Task: estimate the DD-PBE0 on HSE06 geometries result for B on Al's site next to Be on Al's site in wurtzite AlN [P63mc] (charge 0, spin 1/2, about C1 symmetry, nucleus: N with 1 B at 1.60 Å and 2 Al at 1.95 to 1.96 Å, with the most spin).
Answer: ¹⁴N Fermi contact hyperfine constant 26.9 MHz, ¹⁴N dipolar HFCC A_dip (A∥ = A_iso + 2A_dip) 37.1 MHz, ¹⁴N nuclear quadrupole coupling constant 4.94 MHz and N↑ − N↓ in the atom's Voronoi cell 0.792 electrons